Computed values

| Crystal | Case | Functional | Remark | Result |
|---|---|---|---|---|
| Si dangling bond (backed by three O) with added Cl near the interface of SiO2 on Si0.75Ge0.25(110) strained to Si | in the amorphous SiO$_{2}$, 4.3 Å away from interface 2 | r2SCAN | one site in one model; the site was built around H, so may be tight; a lower structure may be missing; not checked against measurements | Cl binding energy at fixed charge state q = 0 (free-atom reference, positive = bound) 4.82 eV; binding energy relative to an isolated Cl atom (positive if bound) with the Fermi level at the valence band maximum of Si$_{0.75}$Ge$_{0.25}$ 4.53 eV; binding energy with respect to free atomic chlorine for a mid-gap Fermi level in Si$_{0.75}$Ge$_{0.25}$ (positive means favourable) 4.80 eV; binding energy with respect to free atomic chlorine for a Fermi level at the Si$_{0.75}$Ge$_{0.25}$ conduction-band edge (positive means favourable) 4.82 eV |
| near-interfacial V_O defect with one Cl atom added, a-Al$_{2}$O$_{3}$ on a-InGaZnO$_{4}$ | in the amorphous InGaZnO$_{4}$, 1.5 Å away from interface 1 | HISS | one site in one model; the carrier is trapped on other atoms nearby; not checked against measurements | Cl binding energy at fixed charge state q = +1 (free-atom reference, positive = bound) 4.13 eV; energy released on binding a free Cl atom, with the Fermi level at the conduction-band minimum of amorphous InGaZnO$_{4}$ 3.76 eV |
| near-interface O vacancy with Cl incorporated in an amorphous Al$_{2}$O$_{3}$/bixbyite In$_{2}$O$_{3}$(001) stack | in bixbyite In$_{2}$O$_{3}$, 4.7 Å from interface 1 | HISS | one site in one model; not checked against measurements | Cl binding energy at fixed charge state q = +1 (free-atom reference, positive = bound) 2.96 eV; BE w.r.t. free Cl atom (E$_{F}$ at bixbyite In$_{2}$O$_{3}$ VB edge, positive = bound) -0.35 eV; Cl binding energy E$_{b}$ (free-atom reference, positive if bound, E$_{F}$ at bixbyite In$_{2}$O$_{3}$ midgap) 1.43 eV; Cl binding energy E$_{b}$ (free-atom reference, positive if bound, E$_{F}$ at the bixbyite In$_{2}$O$_{3}$ CBM) 2.80 eV |
| near-interfacial V_O defect with one Cl atom added, a-SiO$_{2}$ on a-InGaZnO$_{4}$ | in the amorphous InGaZnO$_{4}$, 6.4 Å away from interface 1 | HSE06 | one site in one model; a nearby site is lower; a lower state of another sort isn't counted; a lower structure may be missing; not checked against measurements | binding energy E$_{b}$ referenced to an isolated Cl atom, positive for a bound state, for the Fermi level at the valence band maximum of amorphous InGaZnO$_{4}$ 0.61 eV; E$_{bind}$ of Cl (isolated-atom reference, positive = stable against loss of the atom), E$_{F}$ at mid-gap of amorphous InGaZnO$_{4}$ 1.92 eV; energy released on binding a free Cl atom, with the Fermi level at the conduction-band minimum of amorphous InGaZnO$_{4}$ 3.23 eV |
| a Ga dangling bond (backed by three N) with added Cl near the interface of Al2O3 on Al0.25Ga0.75N(0001) | 0.8 Å into the Al0.25Ga0.75N from interface 1, the Ga face, (0001), of Al0.25Ga0.75N against Al2O3 | r2SCAN | one site in one model; the site was built around H, so may be tight; a lower structure may be missing; not checked against measurements | Cl binding energy at fixed charge state q = 0 (free-atom reference, positive = bound) 3.09 eV; binding energy relative to an isolated Cl atom (positive if bound) with the Fermi level at the valence band maximum of Al$_{0.25}$Ga$_{0.75}$N 0.78 eV; binding energy with respect to free atomic chlorine for a mid-gap Fermi level in Al$_{0.25}$Ga$_{0.75}$N (positive means favourable) 2.23 eV; binding energy with respect to free atomic chlorine for a Fermi level at the Al$_{0.25}$Ga$_{0.75}$N conduction-band edge (positive means favourable) 3.01 eV |
| SiO2 on Si(001) (model 3) | Si dangling bond (backed by three Si, a centre of the Pb family) with added Cl near the interface, 0.9 Å into the Si from interface 1 | HSE06 | one site in one model; the site was built around H, so may be tight; a lower structure may be missing; not checked against measurements | Cl binding energy at fixed charge state q = 0 (free-atom reference, positive = bound) 3.82 eV; energy required to remove Cl as a free atom with E$_{F}$ at the top of the Si valence band 3.82 eV; E$_{b}$ vs. free Cl atom (E$_{F}$ at Si midgap, positive if bound) 3.82 eV; BE relative to gas-phase atomic Cl (E$_{C}$ − E$_{F}$ = 0 in Si, positive = favorable binding) 3.54 eV |
| Cl-decorated •Si≡Si_3 center in the near-interface region of a HfO$_{2}$/Si(001) stack | distance from interface 2 0.7 Å, within Si, underside (001) face adjoining HfO$_{2}$ | HSE06 | one site in one model; the site was built around H, so may be tight; a lower structure may be missing; the passivant also bonds to other atoms; not checked against measurements | Cl binding energy at fixed charge state q = 0 (free-atom reference, positive = bound) 4.13 eV; energy required to remove Cl as a free atom with E$_{F}$ at the top of the Si valence band 4.13 eV; E$_{b}$ vs. free Cl atom (E$_{F}$ at Si midgap, positive if bound) 3.62 eV; BE relative to gas-phase atomic Cl (E$_{C}$ − E$_{F}$ = 0 in Si, positive = favorable binding) 3.06 eV |
| trivalent Si (bonded to one Ge, one O and one Si) with added Cl near the interface of the HfO$_{2}$/SiO$_{2}$ gate dielectric with strained Si$_{0.75}$Ge$_{0.25}$(001) lattice-matched to Si | 0.6 Å from interface 1 into the Si$_{0.75}$Ge$_{0.25}$, whose upper (001) face abuts SiO$_{2}$ | HISS | one site in one model; the site was built around H, so may be tight; a lower structure may be missing; not checked against measurements | Cl binding energy at fixed charge state q = 0 (free-atom reference, positive = bound) 3.83 eV; binding energy relative to an isolated Cl atom (positive if bound) with the Fermi level at the valence band maximum of Si$_{0.75}$Ge$_{0.25}$ 3.49 eV; binding energy with respect to free atomic chlorine for a mid-gap Fermi level in Si$_{0.75}$Ge$_{0.25}$ (positive means favourable) 3.83 eV; binding energy with respect to free atomic chlorine for a Fermi level at the Si$_{0.75}$Ge$_{0.25}$ conduction-band edge (positive means favourable) 3.83 eV |
| a Ge dangling bond (backed by three Ge) with added Cl near the interface of Al2O3 on Ge(001) | 0.5 Å into the Ge from interface 2, the lower (001) face of Ge against Al2O3 | HSE06 | one site in one model; the site was built around H, so may be tight; a lower structure may be missing; not checked against measurements | Cl binding energy at fixed charge state q = 0 (free-atom reference, positive = bound) 2.57 eV; energy required to remove Cl as a free atom with E$_{F}$ at the top of the Ge valence band 2.57 eV; E$_{b}$ vs. free Cl atom (E$_{F}$ at Ge midgap, positive if bound) 2.31 eV; BE relative to gas-phase atomic Cl (E$_{C}$ − E$_{F}$ = 0 in Ge, positive = favorable binding) 1.98 eV |
| an O vacancy with added Cl near the interface of amorphous Al2O3 on amorphous In3GaZn2O8 | 0.4 Å into the amorphous In3GaZn2O8 from interface 1 | r2SCAN | one site in one model; a lower structure may be missing; not checked against measurements | binding energy E$_{b}$ referenced to an isolated Cl atom, positive for a bound state, for the Fermi level at the valence band maximum of amorphous In$_{3}$GaZn$_{2}$O$_{8}$ 1.60 eV; E$_{bind}$ of Cl (isolated-atom reference, positive = stable against loss of the atom), E$_{F}$ at mid-gap of amorphous In$_{3}$GaZn$_{2}$O$_{8}$ 2.19 eV; energy released on binding a free Cl atom, with the Fermi level at the conduction-band minimum of amorphous In$_{3}$GaZn$_{2}$O$_{8}$ 2.78 eV |